First-principles data

r²SCAN+rVV10 predicts that SnWS$_{2}$Se$_{2}$ in P-6m2 has a ρ$_{calc}$ of 6.740 g/cm3, a mean nearest-neighbour distance of 2.562 angstrom, an a-axis length of 3.441 angstrom, a cell length c of 12.61 angstrom and an average of the 6 shortest interatomic distances from the W site of 2.562 angstrom. evGW0@r²SCAN predicts that H$_{2}$InCl$_{5}$ in P1 (at the lattice parameters of H$_{2}$GaCl$_{5}$) has a calculated bandgap of 6.81 eV. LDA predicts that CaScGa in P6$_{3}$/mmc has a calculated bandgap of 0.00 eV. GGA-PBEsol predicts that MnCo$_{5}$Pd$_{2}$ in I4/mmm has a magnetic moment per atom of 1.55 Bohr magnetons per atom.